## Ti3GeO8 in Cmmm
r2SCANh results
energy of formation: -2.95 eV per atom

## Ir2Rh in C2/m, #12
HSE06 results
energy of formation: -0.02 eV per atom

## Ga2Fe2As2O9 in Pbam, #55
r2SCAN+U results
energy of formation: -1.73 eV per atom

## Mg3B5C in Cmmm, #65
r2SCAN results
energy of formation: -0.16 eV per atom

## cubic MgO2
HSE06 results
energy of formation: -1.73 eV per atom
observed: formation enthalpy = -148.9 kcal/mol, or -2.152 eV/atom (298 K)

## Ga4Au3CuTe8 in P-4, #81
r2SCAN+rVV10 results
energy of formation: -0.24 eV per atom

## ZnCa4Si7 in Fmm2, #42
r2SCAN results
energy of formation: -0.42 eV per atom

## AcTa2O6 in Pmma
r2SCAN+rVV10 results
energy of formation: -3.29 eV per atom

## Ta2B2N in P-6m2
PBEsol results
energy of formation: -0.91 eV per atom

## GaGe3Si4 in Pmm2
r2SCAN results
energy of formation: 0.05 eV per atom

## Ca2InS3 in P-3m1
r2SCAN+rVV10 results
energy of formation: -1.74 eV per atom

## GaZn2CuSe4 in P-42m, #111
r2SCAN results
energy of formation: -0.70 eV per atom

## YSr2Sb3Te8 in C2/m, #12
r2SCAN+rVV10 results
energy of formation: -0.85 eV per atom

## AgLi2PS4 in Pmn21, #31
HSE06+D3 results
energy of formation: -0.82 eV per atom

## VTaLaBaO6 in Pc, #7
r2SCAN+U results
energy of formation: -3.29 eV per atom

## paraelectric LiNbO3 in R-3c
HSE06 results
energy of formation: -2.63 eV per atom
observed: LiNbO3 (R3c): formation enthalpy = -1338 kJ/mol